CdZnSeS (Pmm2), -3% biaxial strain in the (001) plane by MACE-MPA-0 (machine-learned potential) -> strain energy per atom 8.122 meV atom⁻¹, mean in-plane normal stress in the tension-positive convention -1.819 GPa